Computed values

## ordered SbTe0.5S2.5 (0 1 0) in Cmcm
r²SCAN+rVV10 results
remark: perhaps lowered by a distortion
surface energy: 0.1 J/m2

## lithium gadolinium bromide (Li3GdBr6) in C2, (3 3 -1) surface
r²SCAN+rVV10 results
surface energy: 0.3 J/m2

## Ni3Pt4 in R3, (0001) surface
PBEsol results
surface energy: 1.9 J/m2

## zinc beryllium telluride (ZnBe3Te4) in P-43m, (2 1 0) surface
r²SCAN+rVV10 results
surface energy: 0.7 J/m2

## indium bismuth selenide (In2BiSe) in P-3m1, (10-10) surface
r²SCAN+rVV10 results
surface energy: 0.5 J/m2

## SrCu7O12 in Im-3, (110) surface
r²SCAN results
surface energy: 1.0 J/m2

## iridium silicide (Ir2Si3) in P63/mmc, (10-11) surface
r²SCAN results
surface energy: 1.6 J/m2

## V20RuSi4C7 (2 2 1) in Cmm2
r²SCAN results
surface energy: 2.6 J/m2

## YScMn3FeGe4 (0 0 1) in Pmm2
r²SCAN results
surface energy: 1.2 J/m2

## Bi2SbSe (0001) in R-3m
r²SCAN+rVV10 results
surface energy: 0.4 J/m2

## CsAsSe2 in P21/c, (11-2) surface
r²SCAN results
surface energy: 0.2 J/m2

## Zr3TiZn4 in P4/mmm, (104) surface
r²SCAN results
surface energy: 1.9 J/m2

## Sc2GeS in R-3m, (10-14) surface
r²SCAN+rVV10 results
surface energy: 0.9 J/m2

## cesium bismuth oxide (Cs2Bi2O5) in P1, (0 1 0) surface
r²SCAN results
surface energy: 0.2 J/m2

## Ba3Bi2O8 in R-3m, (11-23) surface
r²SCAN results
surface energy: 0.5 J/m2

## Ca3Ag5 in P-62m, (0001) surface
r²SCAN results
surface energy: 0.8 J/m2

## YHf2N3 in P-3m1, (10-13) surface
PBEsol results
surface energy: 1.9 J/m2

## copper platinum selenide (CuPt5Se8) in F-43m, (3 1 1) surface
r²SCAN results
surface energy: 0.7 J/m2

## manganese gallium silicide (Mn2Ga2Si) in P-3m1, (11-20) surface
r²SCAN results
surface energy: 1.3 J/m2

## Sr3FeN3 in P63/m, (10-12) surface
r²SCAN results
surface energy: 0.8 J/m2

## yttrium osmium carbide (Y2OsC2) in Pnma, (0 1 1) surface
r²SCAN results
surface energy: 1.7 J/m2

## intermetallic Hf6Co7Al16 (3 1 1) in Fm-3m
r²SCAN+rVV10 results
surface energy: 2.4 J/m2

## ordered CuGa0.5Al0.5O2 (1 0 0) in P2/m
r²SCAN results
surface energy: 1.0 J/m2

## CaSb2O6 (1 0 0) in P42/mnm
r²SCAN+rVV10 results
surface energy: 1.2 J/m2